With DFT-PBEsol, we obtain for PdTiS2 in P-6m2 a Debye temperature derived from elastic moduli of 338.4 K.

Calculations on Zn2BaO3 in Immm with DFT-HSE06 yield a Debye temperature derived from elastic moduli of 410.4 K.

Calculations on Sr2PI in R-3m (at the lattice parameters of Sr2AsI) with DFT-PBEsol yield a Debye temperature derived from elastic moduli of 213.4 K.

Calculations on Cu11Al in C2/m with DFT-r2SCAN yield a Debye temperature derived from elastic moduli of 378.4 K.

Calculations on AuCuSr2O4 in C2/m with DFT-PBEsol yield a Debye temperature derived from elastic moduli of 299.1 K.

Calculations on Al5Cu3NiPt in P4mm with DFT-PBEsol (remark: doubtful) yield a Debye temperature derived from elastic moduli of 375.6 K.

Calculations on PdCu2Ag in P4/mmm with HSE12s yield a Debye temperature derived from elastic moduli of 267.0 K.

Calculations on InBiO3 in Pnma with DFT-r2SCAN yield a Debye temperature derived from elastic moduli of 360.7 K.

Calculations on RbMgIrCl6 in P312 with DFT-PBEsol yield a Debye temperature derived from elastic moduli of 178.7 K.

With DFT-PBEsol, we obtain for CrVO4-type AlPO4 a Debye temperature derived from elastic moduli of 810.0 K. Experimentally, AlPO4 (α-quartz type, P3121) has a Debye temperature of 492.5 K (298 K, from elastic constants, ultrasonic pulse).

With DFT-r2SCAN, we obtain for Ba3SiAlSn2 in Imm2 a Debye temperature derived from elastic moduli of 217.3 K.

With PET-MAD-S 1.6 (machine-learned potential), we obtain for InGaNAs in Pm a Debye temperature derived from elastic moduli of 320.7 K.

With DFT-PBEsol, we obtain for Bi4Sb3Se in Pm a Debye temperature derived from elastic moduli of 135.2 K.

With DFT-PBEsol, we obtain for PbV5 in Cmmm a Debye temperature derived from elastic moduli of 390.6 K.

With DFT-HSE06, we obtain for InPd2 in C2/m a Debye temperature derived from elastic moduli of 275.1 K.

With SOGGA, we obtain for NaKRbSb in P63mc a Debye temperature derived from elastic moduli of 173.3 K.

With DFT-PBEsol, we obtain for WLaO4 in Cmmm a Debye temperature derived from elastic moduli of 357.0 K.

Calculations on PbGeSi4N8 in I-4 with BEEF-vdW yield a Debye temperature derived from elastic moduli of 657.0 K.

Calculations on YbCl2 in Pnnm (at the lattice parameters of YbBr2) with DFT-PBEsol yield a Debye temperature derived from elastic moduli of 179.9 K.

Calculations on C4H14Br2CoN2O6 in P21/c with DFT-PBEsol yield a Debye temperature derived from elastic moduli of 272.8 K.

With DFT-PBEsol, we obtain for Cs4CdAs2 in R-3m a Debye temperature derived from elastic moduli of 108.6 K.

Calculations on HfCdN2 in P3m1 with DFT (LDA) yield a Debye temperature derived from elastic moduli of 358.4 K.

Calculations on Mg3S2Te in P63mc with DFT-r2SCAN yield a Debye temperature derived from elastic moduli of 282.4 K.

With DFT-PBEsol, we obtain for GaPd2Ba in Pmmn a Debye temperature derived from elastic moduli of 191.5 K.